First-principles data

Task: estimate the PBE0-D3(BJ)//ωB97X-D3(BJ) result for the addition reaction WOF4 + HI → W(OH)F4I in the gas phase (remark: not checked against measurements).
Answer: 298 K reaction enthalpy 8.6 kJ mol⁻¹

Q: What does harmonic transition-state theory on r²SCAN+rVV10//rev-vdW-DF2 give for the step in which adsorbed Al(CH3)2Cl2 and adsorbed RuCl3 react to give adsorbed Ru(CH3)Cl3 and adsorbed Al(CH3)Cl2 on Al-terminated RuAl(100) (remark: the same calculation in rev-vdW-DF2 missed its lab check on barriers; the barrier may be far too high, as the path may not begin at the reactant's lowest pose; only an estimate, as no saddle converged)?
A: The log10 of the reverse reaction rate per site in s⁻¹ at unit coverages and 300 °C is -0.5.

Q: What does DD-PBE0 give for interstitial oxygen in amorphous indium gallium zinc oxide (In:Ga:Zn = 3:1:1) (at a site where it rests at charge 0 as a peroxide ion, with O bonded to Ga at 1.95 Å, Zn at 2.14 Å, In at 2.30 Å, and O bonded to Zn at 2.09 Å, In at 2.26 Å, In at 2.43 Å, Fermi level at the conduction band minimum, against ½O2) (remark: a learned potential made the glass; not checked against measurements, and a related check on crystals missed; one site in one model)?
A: The ΔEf (charge 0) is 1.01 eV.

Task: estimate the HSE06 on r²SCAN geometries result for an O atom (bonded to 2 In and 1 Ga; 2.37 Å from the defect) at an O vacancy holding one H (charge +1; as H on metal; the missing O was bonded to 4 In; nearest metals In at 2.2 Å, In at 2.3 Å, In at 2.4 Å, In at 2.5 Å and In at 3.7 Å) in indium gallium oxide (amorphous, 1 In per 1 Ga) (remark: such values missed their lab check; a learned potential made the glass).
Answer: ¹⁷O quadrupole coupling C_Q (eQV_zz/h) 5.22 MHz

Task: estimate the HISS result for N on Al's site in wurtzite AlN [P63mc] (net spin 2 μB at charge -2 and 1 μB at charge -3, in a metastable form at charge -3) (remark: such values missed their lab check).
Answer: vertical emission energy for radiative electron capture at charge state -2 0.24 eV, vertical electron photoionization energy of the defect in charge state -3 3.48 eV, Eem^vert (h⁺ capture, initial q = -3) 3.14 eV and vertical optical ionization energy, hole to the valence band, initial charge state -2 6.38 eV

Q: What does r²SCAN ΔSCF on HSE06 geometries give for the mean line of the regular O atoms inside the bixbyite In2O3 in a stack of bixbyite-In2O3(001)/a-Al2O3 heterostructure (remark: one small model of the interface)?
A: The core-level O 1s binding energy (from the valence band maximum of bixbyite In2O3, calibrated to one measured line) is 527.84 eV.

Task: estimate the RPBE on r²SCAN geometries result for Ag on Zr's site in amorphous Cu50Zr50 (mean over sites) (remark: not checked against measurements; a learned potential made the glass; only 1 site gave a value; sites were chosen for an easy hop of the host's atom).
Answer: vacancy binding energy, Eb, with a neighbouring Zr vacancy (positive if attractive) -0.07 eV and barrier to jump into a neighbouring Zr vacancy 0.52 eV

Task: estimate the ωB97M-V/SMD//B3LYP-D4 result for the third intermediate in the aqueous cleavage of the Si-N bond of Si(NH2)F2-N(SiH3)2 (a cluster model of silicon nitride) by acid hydrolysis with H3O⁺ (3 further explicit waters, etchant at 1 mol/L, associative path; at this point: adduct).
Answer: WBI(Si–N_leaving) 0.48, IAO charge on the central Si atom 1.93 e, q_IAO(leaving N) -1.09 e and Wiberg bond order of the new Si–O bond 0.82

Task: estimate the rev-vdW-DF2 result for SiH* on Mo(110) (1.12 nm² of surface per periodic cell) (remark: the surface itself rearranges).
Answer: work function Φ at 15.2 nm⁻² 4.29 eV and average Bader charge per adsorbate at a coverage of 15.2 nm⁻² -0.11 e

Q: What does DD-RSH-CAM give for an interstitial Ta atom in monoclinic zirconium dioxide (remark: a lower state may be missing; an unsure finite-size correction; this method missed its lab check on levels)?
A: The emission bandwidth at 300 K for electron capture by a center of charge +5 is 0.69 eV.

Task: estimate the PBEsol on rescaled r²SCAN geometries result for a free-standing wire, 0.48 nm across and running along [0001], of vanadium disilicide (VSi2) [P6222] (9-atom V3Si6 repeat unit) (remark: this method missed its lab check on elements' work functions; partly reconstructed from the ideal cut).
Answer: work function Φ 4.36 eV

Q: What does r²SCAN+rVV10 give for NH3 adsorbed on amorphous Al2O3 with 7.2 OH per nm² (coverage 0.90 per nm², intact) (remark: not checked against measurements; one small patch, and a learned potential made the glass; the surface is metastable, as it has a lower form)?
A: The E_ads (negative for stable adsorption) is -1.23 eV.